DFT results

| formula | symmetry | theory | lattice constant a [Å] | lattice constant c [Å] | density [g/cm³] | mean distance to the nearest neighbour [Å] | shortest distance from Ta to its first shell of neighbours [Å] | longest distance from Ta to its first shell of neighbours [Å] | lab value |
|---|---|---|---|---|---|---|---|---|---|
| D022 TaPd3 | I4/mmm | r2SCAN meta-GGA | 3.895 | 8.004 | 13.68 | 2.754 | 2.754 | 2.792 | a = 3.89 Å (TiAl3 type (DO22)) |